Simulation summary

Ti dopant at the fcc-Cu Σ19[1-10](331) STGB, substituting for Cu on the boundary plane, one solute atom per 1.11 nm² by DFT-r2SCAN (remark: this method missed its lab check) => segregation energy from a substitutional site in bulk Cu (negative if bound) -0.23 eV